## hexagonal BaPtP [P6_3/mmc], wavelength: 633, thickness: 10
r2SCAN, from the optical spectrum results
plasma energy of the free electrons: 4.63 eV

## hexagonal HfBr3 (hafnium tribromide) [P6_3/mcm]
r2SCAN, from the optical spectrum results
plasma energy of the free electrons: 2.66 eV

## cubic ordered CaMg0.75Hg0.25 [Im-3m]
r2SCAN, from the optical spectrum results
plasma energy of the free electrons: 5.27 eV

## hexagonal SnTaSe2 [P-6m2]
r2SCAN+rVV10, from the optical spectrum results
plasma energy of the free electrons: 4.10 eV

## cubic LiPtAl2 [Fm-3m]
r2SCAN, from the optical spectrum results
plasma energy of the free electrons: 7.14 eV

## tetragonal YBiTe4 [P4/nmm]
r2SCAN+rVV10, from the optical spectrum results
plasma energy of the free electrons: 6.49 eV

## BaPbI [P4/nmm]
r2SCAN, from the optical spectrum results
plasma energy of the free electrons: 4.62 eV

## cubic Li2PtSb [F-43m], wavelength: 800, thickness: 10
PBEsol, from the optical spectrum results
plasma energy of the free electrons: 6.11 eV

## BeSbBr4 [P-42c]
r2SCAN+rVV10, from the optical spectrum results
plasma energy of the free electrons: 2.15 eV

## trigonal PbZn17Sn2S17 [P3m1], wavelength: 555, thickness: 200
r2SCAN, from the optical spectrum results
plasma energy of the free electrons: 2.23 eV

## hexagonal RbMo3S3 [P6_3/m]
r2SCAN, from the optical spectrum results
plasma energy of the free electrons: 1.80 eV

## orthorhombic CaPtBi [Pnma]
r2SCAN+rVV10, from the optical spectrum results
plasma energy of the free electrons: 3.45 eV